First-principles data

formula; space group; case; method; bulk modulus [GPa]; observed
CuPtAg4; C2/m, no. 12; -; PBEsol; 147; -
GaAl2Bi3; Pmn21; -; PET-OMat-S (machine-learned potential); 37; -
Nb4TaMo3; P4/mmm, no. 123; -; PBEsol; 222; -
PbGe9; Cm, no. 8; -; PBEsol; 60; -
B1 CaO; -; 8 GPa; AFQMC; 148; CaO (Fm-3m) at ambient pressure: bulk modulus 112 GPa (piston displacement)
Nb2Mo4IrGa; Pm, no. 6; -; PBEsol; 248; -
TiNbAl; P63/mmc; -; HSE06; 152; -
LaPd2In; R-3m, no. 166; -; HISS; 81; -
Zr2ZnIn; Pmmm, no. 47; -; PET-OMAD-S (machine-learned potential); 100; -
CaAuC2; Amm2; -; PBEsol; 94; -
AgSn3; P4/mmm, no. 123; -; PET-OMat-S (machine-learned potential); 54; -
K2InI5; C2, no. 5; -; PET-MAD-S 1.6 (machine-learned potential); 7; -
NbW; Cmmm, no. 65; -; r2SCAN; 245; -
SrPb2S3; P-3m1, no. 164; -; PBEsol; 58; -
MgZn2S2Se; I-4m2; -; PET-MAD-S 1.6 (machine-learned potential); 65; -
Hf2Co; I4/mcm, no. 140; -; PET-OMat-S (machine-learned potential); 133; -